YAg2GaAl [P4/nmm], (100) surface, 4.1 Å film / optB88-vdW / N(E) within ~0.2 eV of EF: 0.820 states/eV per atom
IrCo4Ni3(11-20) slab [P3m1, no. 156], 6.3 Å thick film / hybrid DFT (HSE06) (remark: doubtful: the cells may be in different spin or electronic states, so their differences needn't come from the stated change) / N(E) within ~0.2 eV of EF: 0.223 states/eV per atom / spin polarization near EF: 22.40 % / largest single-site spin moment (m_max): 2.260 μ_B
Ti2NbCo [P4/mmm], (110) surface, 8.5 Å film / DFT-LDA / N(E) within ~0.2 eV of EF: 1.048 states/eV per atom
Pt3Ag2(0001) slab [P-3m1, no. 164], 11.8 Å thick film / DFT (PBEsol) / N(E) within ~0.2 eV of EF: 0.658 states/eV per atom
Sc5Ag4In [P4/mmm] / DFT-LDA / N(E) within ~0.2 eV of EF: 0.889 states/eV per atom
Pt4Cu(100) slab [I4/m, no. 87], 9.1 Å thick film / DFT-LDA / N(E) within ~0.2 eV of EF: 1.547 states/eV per atom
Zr4Al [I4/m], (001) surface, 4.2 Å film / hybrid DFT (HSE06) / N(E) within ~0.2 eV of EF: 1.035 states/eV per atom
Co4Ni5(100) slab [I4/mmm, no. 139], 14.7 Å thick film / hybrid DFT (HSE06) / N(E) within ~0.2 eV of EF: 0.209 states/eV per atom / spin polarization near EF: 15.70 % / largest single-site spin moment (m_max): 2.246 μ_B
Hf4ZrCo5(101) slab [P4/mmm, no. 123], 9.2 Å thick film / DFT (r2SCAN) / N(E) within ~0.2 eV of EF: 0.520 states/eV per atom / spin polarization near EF: 30.72 % / largest single-site spin moment (m_max): 1.448 μ_B
V3N2 [R-3c, no. 167] / hybrid DFT (HSE06) / N(E) within ~0.2 eV of EF: 0.491 states/eV per atom
Rh6CuAl5(010) slab [Cmmm, no. 65], 6.3 Å thick film / r²SCAN+D3(BJ)-ATM / N(E) within ~0.2 eV of EF: 0.543 states/eV per atom
ZrCd3(111) slab [Pm-3m, no. 221], 7.5 Å thick film / hybrid DFT (HSE06) / N(E) within ~0.2 eV of EF: 0.763 states/eV per atom
Ni7As2Te(100) slab [I4/mmm, no. 139], 7.6 Å thick film / DFT (PBEsol) / N(E) within ~0.2 eV of EF: 0.789 states/eV per atom
Mg2LaPd(010) slab [Cmcm, no. 63], 10.4 Å thick film / DFT (PBEsol) / N(E) within ~0.2 eV of EF: 0.792 states/eV per atom
Nb2MoNi(110) slab [P4/mmm, no. 123], 9.1 Å thick film / r²SCAN+rVV10 (remark: doubtful) / N(E) within ~0.2 eV of EF: 0.853 states/eV per atom
Mg6InBi5(010) slab [P-1, no. 2], 19.6 Å thick film / DFT (r2SCAN) / N(E) within ~0.2 eV of EF: 0.202 states/eV per atom
Bi2SbGaTe6 [Pm] / r²SCAN+rVV10 / N(E) within ~0.2 eV of EF: 0.054 states/eV per atom
TbScGe [I4/mmm] / hybrid DFT (HSE06) / N(E) within ~0.2 eV of EF: 0.322 states/eV per atom / spin polarization near EF: 56.47 % / largest single-site spin moment (m_max): 6.281 μ_B
Ag2Cu2In [R-3m, no. 166] / DFT (PBEsol) / N(E) within ~0.2 eV of EF: 0.285 states/eV per atom
TaRh2(010) slab [Cmmm, no. 65], 17.9 Å thick film / DFT (r2SCAN) / N(E) within ~0.2 eV of EF: 0.508 states/eV per atom
MnFe3Ni(100) slab [I4mm, no. 107], 9.7 Å thick film / DFT (PBEsol) / N(E) within ~0.2 eV of EF: 1.463 states/eV per atom / spin polarization near EF: -24.77 % / largest single-site spin moment (m_max): 3.641 μ_B
Au6In2Sn [C2/m, no. 12] / vdW-DF3-opt1 / N(E) within ~0.2 eV of EF: 0.306 states/eV per atom
Nb2BAs [P63/mmc, no. 194] / DFT (r2SCAN) / N(E) within ~0.2 eV of EF: 0.290 states/eV per atom
Pd5Ni [P4/mmm], (101) surface, 7.9 Å film / DFT (PBEsol) / N(E) within ~0.2 eV of EF: 1.893 states/eV per atom / spin polarization near EF: -41.20 % / largest single-site spin moment (m_max): 0.976 μ_B